* hydrogen interstitial in a-In2O3, average over sites: HISS + transition-state theory with r2SCAN prefactors (remark: a learned potential made the glass; not checked against measurements; in r2SCAN it would probably ionise first at some sites; a larger cell would probably lower r2SCAN's barrier at some sites) log10 of the jump rate in Hz at 100 °C, lowest-barrier H hop between metal neighbours, charge state -1 2.8, log10 of the jump rate in Hz at 250 °C, lowest-barrier H hop between metal neighbours, charge state -1 5.7, log10 of the jump rate in Hz at 400 °C, lowest-barrier H hop between metal neighbours, charge state -1 7.4